With r2SCAN with HSE06 band edges, we obtain for the Al(Sn) defect in tetragonal perovskite SrSnO3 (remark: further charges may be stable) a (0/1-) defect level above the top of the valence band of 1.20 eV and a (0/1-) defect level below the bottom of the conduction band of 2.28 eV. Calculations on the Au(Zn) defect in wurtzite ZnO [P6_3mc] (in the growth that favours it most) with r2SCAN with HSE06 band edges yield a defect formation energy at the valence band maximum (q = 0) of 2.90 eV and a defect formation energy at the valence band maximum (q = -1) of 4.54 eV. With r2SCAN, we obtain for a (011) slab of ZnAu2F8 [P2_1/c] (F-terminated, with F, Au, F and F beneath) a surface formation energy of 0.27 J m⁻². Calculations on the Ta(Li) defect in ferroelectric LiTaO3 [R3c] with DD-RSH-CAM yield a (4+/3+) defect level above the top of the valence band of 5.12 eV, a (4+/3+) defect level below the bottom of the conduction band of 1.56 eV, a (3+/2+) defect level above the top of the valence band of 5.19 eV and a (3+/2+) defect level below the bottom of the conduction band of 1.49 eV. Calculations on TmFe2O4 [R-3m] with r2SCAN (remark: 4f levels left out) yield a calculated band gap of 0.00 eV. With r2SCAN, we obtain for the (001) surface of CsKMo3O10 [P-1] (ending in O over Cs) a surface formation energy of 0.16 J m⁻². With r2SCAN+rVV10 with HSE06 band edges, we obtain for the Hg(Se) defect in ordered Mg0.5Hg0.5Se [P3m1] (site 1b at 1/3 2/3 0.11, in the growth that favours it most) (remark: further charges may be stable) a formation energy ΔE_f with the Fermi level at the center of the bandgap of 2.13 eV. With HSE06, we obtain for the (100) surface of Ba3Sn2P4 [P21/c] (ending in Ba (out of BaSn) over half a plane of P, half a plane of P, Sn, 2 Ba, Sn (out of BaSn) and P, from the bulk band edges) (remark: The ionisation energy lies outside the usual range, so it may be wrong) a VBM depth below vacuum of 1.78 eV. Calculations on the K(i) defect in tetragonal KBH4 (in equilibrium with the phases into which the crystal would decompose) with r2SCAN with HSE06 band edges (remark: further charges may be stable) yield a defect formation energy at the valence band maximum (q = +1) of -4.25 eV. With r2SCAN+rVV10 with HSE06 band edges, we obtain for the Fe(La) defect in LaBi3Se6 [P2_1/m] an unpaired electron number in the q = 0 state of 5, an unpaired electron number in the q = -1 state of 4 and an unpaired electron number in the q = -2 state of 3. Calculations on the V(O) defect in Ca2LaNbO6 [Pc] (site 2a at 0.39 0.43 0.19) with DD-RSH-CAM (remark: further charges may be stable) yield a (2+/1+) defect level above the top of the valence band of 4.43 eV, a (2+/1+) defect level below the bottom of the conduction band of 1.98 eV, a (1+/0) defect level above the top of the valence band of 5.14 eV and a (1+/0) defect level below the bottom of the conduction band of 1.27 eV. With r2SCAN, we obtain for a (10-10) slab of C14 MoBe2 [P6_3/mmc] (terminated by a half-occupied layer of Be, with 2 Be and Mo2Be beneath) a surface formation energy of 3.27 J m⁻². With r2SCAN with HSE06 band edges, we obtain for the H(i) defect in B6P [R-3m] (in the growth that favours it most) a formation energy ΔE_f with the Fermi level at the center of the bandgap of 2.01 eV. Calculations on Ba vacancy in Ba2LaTaO6 [C2/m] with r2SCAN with HSE06 band edges (remark: further charges may be stable) yield an unpaired electron number in the q = +2 state of 0.00, an unpaired electron number in the q = -1 state of 1 and an unpaired electron number in the q = -2 state of 0.00. With r2SCAN, we obtain for a dilute Ca impurity in PrPdZn [P-62m] (remark: it replaces Pr; with a chemical potential of -0.68 eV for the replaced atom) a heat of solution with respect to the pure elemental solute of -0.38 eV. With r2SCAN, we obtain for a (101) slab of RuSn2 [I4/mcm] (Sn-terminated, with Ru beneath) a shift of the outer Sn atoms toward the vacuum, relative to the slab midplane of -0.06 Å.